Calculated properties

At the derived from G0W0@HSE06 level, Mg2GaSbN4 (space group Pmn2_1, orthorhombic) shows a G₀W₀ quasiparticle gap opening relative to HSE06 of 0.69 eV.